DFT results

We ran r2SCAN on r2SCAN+rVV10 geometries on a surface Al atom (bonded to 3 O, and to Br of the adsorbate; 0.5 Å above the adsorbate-free surface's top heavy atom) beside reacted HBr (split into Br (on Al) and H (on O)) on clean (0001)-oriented α-Al2O3 surface (surface coverage 0.73 nm⁻²) (remark: other products may be lower) and found that its Bader charge on Al in the ground state is 2.45 e and its q_Bader(Al) with the core hole (hole charge included) is 2.80 e.

When a surface Al atom (bonded to 3 N, and to N of the adsorbate; level with the adsorbate-free surface's top heavy atom; one of 2 alike) beside intact adsorbed SiH(NMe2)3 on clean AlN(10-10) slab (surface coverage 1.08 nm⁻²) is calculated with r2SCAN on r2SCAN+rVV10 geometries (remark: at best metastable, as a reacted form is lower), the Bader charge on Al in the ground state is 2.39 e and the q_Bader(Al) with the core hole (hole charge included) is 2.65 e.